Simulation summary

## gas-phase reaction B(OMe)3 + NH3 → B(NH2)(OMe)2 + MeOH
transition-state theory on r2SCAN-D4//PBE0-D3(BJ) results
remark: not checked against measurements; the barrier from the reactants' complex may be much higher
log10 of the effective first-order rate constant in s⁻¹ for 100 Pa of coreactant at 200 °C: -8.3
log10 of the effective first-order rate constant in s⁻¹ for 100 Pa of coreactant at 300 °C: -6.4
log10 of the effective first-order rate constant in s⁻¹ for 100 Pa of coreactant at 400 °C: -5.0

## In-Ga-Zn oxide (amorphous, 10:1:1 metal atomic ratio), Zn atom (neighbours O at 2.00, 2.02, 2.03, 2.10 and 2.17 Å; H at 1.83 Å; nearest metal Ga at 2.75 Å; 1.83 Å from the defect) at interstitial H (charge 0; as H on metal; nearest metals Zn at 1.8 Å, In at 2.4 Å, Ga at 2.7 Å, In at 3.0 Å and Ga at 3.1 Å)
LAK on r2SCAN geometries results
remark: a learned potential made the glass; the isotropic part lacks core polarization; this form is never the stable one in HSE06
⁶⁷Zn Fermi contact coupling constant: -30.3 MHz
smallest-magnitude principal value of the ⁶⁷Zn hyperfine tensor: -15.5 MHz
intermediate-magnitude ⁶⁷Zn A-tensor principal component: -35.5 MHz
⁶⁷Zn hyperfine tensor eigenvalue of greatest magnitude: -40.0 MHz

## AlMe3 adsorbed on bare rutile TiO2(110), coverage 0.87 per nm², intact
rev-vdW-DF2//r2SCAN+rVV10 results
remark: not checked against measurements; partly dissociated, with a bond stretched by over 18%; depends on the slab's thickness; counts from the monomer, though the vapour can be largely dimers; at best metastable, as a reacted form is lower in r2SCAN+rVV10
adsorption energy (negative if bound): -1.26 eV

## wurtzite AlN with Zr on 6.25% of the cation sites and compensating vacancies on 2.08% of the cation sites, (0001) film at -2% biaxial strain, one quasi-random Al44Zr3N48 cell
DFT-LDA results
remark: the same calculation in r2SCAN+rVV10 missed its lab check
thickness-mode electromechanical coupling coefficient kt²: 11.3 %

## amorphous In-Ga oxide (In:Ga = 1:1), O atom (bonded to 1 In and 2 Ga; 2.71 Å from the defect) at an O vacancy holding two H (charge 0; as two H on metals; the missing O was bonded to 1 In and 2 Ga; nearest metals Ga at 1.9 Å, Ga at 2.0 Å, In at 2.2 Å, In at 3.5 Å and Ga at 3.7 Å)
HSE06 on r2SCAN geometries results
remark: such values missed their lab check; a learned potential made the glass
electric quadrupole coupling constant C_Q of the O-17 nucleus: 5.17 MHz

## amorphous Ta2O5, one He atom, at one cell's lowest site, centred 2.55 Å from the nearest atom of the undisturbed glass, closest contact He to O 2.59 Å, at rest
r2SCAN+rVV10 results
remark: a learned potential made the glass
highest harmonic normal-mode frequency of the gas species with the glass network fixed: 250 cm⁻¹
2nd highest harmonic frequency from the guest-only partial Hessian: 160 cm⁻¹
3rd highest harmonic frequency from the guest-only partial Hessian: 110 cm⁻¹

## α-cristobalite SiO2(101) surface with 4.9 single silanol groups per nm², C atom (in C3H9AlNO; bonded to 3 H and C; one of 2 alike) of the adsorbed product of the step O-AlMe(OiPr)* + NH3 → O-Al(NH2)(OiPr)* + CH4 (earlier: AlMe2(OiPr) monomer binds at O-H and loses Me as CH4), coverage 0.61 × 10¹⁴ cm⁻²
PBEsol ΔSCF on r2SCAN+rVV10 geometries results
remark: not checked against measurements; the product may have lower forms
C 1s core-level shift with respect to C bound to 3 H and one C in gas-phase dimethylaluminum isopropoxide (DMAI): -0.28 eV

## adsorbate-free amorphous Al2O3, bis(ethylcyclopentadienyl)ruthenium adsorbed, cell footprint 1.11 nm²
optB88-vdW//r2SCAN+rVV10 results
remark: not checked against measurements; includes a rearrangement of the surface; one patch of a glass that a learned potential made
molecular adsorption energy, E(surface + molecule) − E(surface) − E(molecule): -1.87 eV